DFT results

| formula | symmetry | system | method | remark | result |
|---|---|---|---|---|---|
| sinoite (disilicon dinitride oxide) | - | F-F pair (F_O–F_O), minimum-energy configuration at every charge state | DD-r2SCAN | not checked against measurements | P_min (q = 0), lowest principal value of the elastic dipole tensor Pij (P > 0 for expansion) -16.0 eV; intermediate eigenvalue of the elastic dipole tensor in charge state 0 (positive for lattice expansion) -1.5 eV; largest eigenvalue of the defect force-dipole tensor at charge 0 (positive when the defect expands the lattice) 1.0 eV |
| zinc-blende gallium(III) phosphide | - | interstitial S atom (Sᵢ), ground-state configuration along the migration path | DFT (r2SCAN) | not checked against measurements | P_min (q = 0), lowest principal value of the elastic dipole tensor Pij (P > 0 for expansion) 4.8 eV; intermediate eigenvalue of the elastic dipole tensor in charge state 0 (positive for lattice expansion) 6.9 eV; largest eigenvalue of the defect force-dipole tensor at charge 0 (positive when the defect expands the lattice) 24.5 eV |
| C | Fd-3m | S on C's site next to interstitial C, in its lowest form at each charge | hybrid DFT (HSE06) | - | minimum eigenvalue of the elastic dipole tensor P(q = +1), electron chemical potential at the VBM (positive for a defect that expands the host) 25.4 eV; intermediate principal value of the force dipole tensor (elastic dipole, positive for dilation of the crystal) in the +1 charge state, EF at the valence band top 44.4 eV; highest elastic dipole principal value for the defect with charge +1, Fermi level at the top of the valence band (expansion positive) 75.4 eV |
| c-boron nitride | - | interstitial Ta atom (Taᵢ), ground-state configuration along the migration path | DFT (r2SCAN) | not checked against measurements | minimum eigenvalue of the elastic dipole tensor P(q = +2), electron chemical potential at the VBM (positive for a defect that expands the host) 44.0 eV; intermediate principal value of the force dipole tensor (elastic dipole, positive for dilation of the crystal) in the +2 charge state, EF at the valence band top 59.3 eV; highest elastic dipole principal value for the defect with charge +2, Fermi level at the top of the valence band (expansion positive) 87.1 eV |
| 4H-SiC | P63mc | B on C's site next to Ge on Si's site, in its lowest form at each charge | DD-r2SCAN | not checked against measurements | P_min (q = 0), lowest principal value of the elastic dipole tensor Pij (P > 0 for expansion) 4.1 eV; intermediate eigenvalue of the elastic dipole tensor in charge state 0 (positive for lattice expansion) 14.2 eV; largest eigenvalue of the defect force-dipole tensor at charge 0 (positive when the defect expands the lattice) 14.6 eV |
| cubic gallium(III) arsenide | - | Cu-As pair (Cu_Ga–As_Ga), minimum-energy configuration at every charge state | DFT (r2SCAN) | - | minimum eigenvalue of the elastic dipole tensor P(q = -1), electron chemical potential at the VBM (positive for a defect that expands the host) -0.5 eV; intermediate principal value of the force dipole tensor (elastic dipole, positive for dilation of the crystal) in the -1 charge state, EF at the valence band top 1.6 eV; highest elastic dipole principal value for the defect with charge -1, Fermi level at the top of the valence band (expansion positive) 1.6 eV |
| zinc-blende AlAs | F-43m | Cr on Al's site, in its lowest form at each charge | DFT (r2SCAN) | not checked against measurements | P_min (q = 0), lowest principal value of the elastic dipole tensor Pij (P > 0 for expansion) -1.9 eV; intermediate eigenvalue of the elastic dipole tensor in charge state 0 (positive for lattice expansion) -1.4 eV; largest eigenvalue of the defect force-dipole tensor at charge 0 (positive when the defect expands the lattice) 4.3 eV |
| ferroelectric orthorhombic hafnia | - | Sr-Sr pair (Sr_Hf–Sr_Hf), minimum-energy configuration at every charge state | hybrid DFT (HSE06) | the supercell may bias an open shell's anisotropy; not checked against measurements | minimum eigenvalue of the elastic dipole tensor P(q = -1), electron chemical potential at the VBM (positive for a defect that expands the host) 29.3 eV; intermediate principal value of the force dipole tensor (elastic dipole, positive for dilation of the crystal) in the -1 charge state, EF at the valence band top 40.1 eV; highest elastic dipole principal value for the defect with charge -1, Fermi level at the top of the valence band (expansion positive) 47.6 eV |